Co3(AsO4)2 (P21/c): theory against experiment

Density
- lab: 5.2 g/cm³ (single crystal, X-ray density, X-ray diffraction)
- calculated, r2SCAN+U: 5.16 g/cm³